DFT results

## monoclinic Na4MgSi2Se6 [C2]
HSE06's gap, shifted by Allen-Heine-Cardona theory (r2SCAN) and a learned potential's expansion (of a structure that only it relaxed) results
band gap at 300 K, with r2SCAN's phonons: 3.26 eV